First-principles data

Task: estimate the transition-state theory on r2SCAN+rVV10 result for the reaction Ru(C6H6)(chd) → Ru(C6H6)* + chd (Ru(C6H6)(chd) = (benzene)(1,3-cyclohexadiene)ruthenium) on Cu2O(100) with 5.6 bridging OH per nm² (a model of copper's native oxide) (1.43 nm² cell, gas at 10 Pa) (remark: this method missed its lab check on sticking probabilities; a lower path may exist; from a constrained structure, not a true saddle; with estimated vibrations).
Answer: log10 of the prefactor of the reaction from the adsorbed state in s⁻¹ (250 °C) 11.6 and log10 of the rate constant of the reaction from the adsorbed state in s⁻¹ (250 °C) -15.0

Task: estimate the transition-state theory on r2SCAN+rVV10 result for the reaction C6H11* + H2 → C6H12 + H* at a full inhibitor layer of 3-hexyne (bound by hexyne + H* → C6H11*; 2.7 per nm²) on amorphous TiO2 with 4.1 OH per nm² (1.46 nm² cell, gas at 10 Pa) (remark: this method missed its lab check on layers' densities and losses; one patch of a glass that a learned potential made; with estimated vibrations).
Answer: log10 of the prefactor of the reaction from the adsorbed state in s⁻¹ (250 °C) 10.1 and log10 of the rate constant of the reaction from the adsorbed state in s⁻¹ (250 °C) -19.0